{"formula": "ScTi3N4 (scandium titanium nitride)", "sg": "Pm-3m, no. 221", "xc": "rSCAN", "remark": "doubtful: it includes the strain energy of another functional's geometry", "mixing enthalpy with respect to Fm-3m ScN and Fm-3m TiN [meV/atom]": 29.43}
{"formula": "ScTiN2 (scandium titanium nitride)", "sg": "P4/mmm, no. 123", "xc": "PBEsol", "remark": "doubtful: it includes the strain energy of another functional's geometry", "mixing enthalpy with respect to Fm-3m ScN and Fm-3m TiN [meV/atom]": 23.58}
{"formula": "Sc3TiN4 (scandium titanium nitride)", "sg": "Pm-3m, no. 221", "xc": "vdW-DF-cx", "remark": "doubtful: it includes the strain energy of another functional's geometry", "mixing enthalpy with respect to Fm-3m ScN and Fm-3m TiN [meV/atom]": 11.06}